DFT results

ScMnRhPt (F-43m) by rMS-RPBEl -> cell volume per atom 15.9 Å3/atom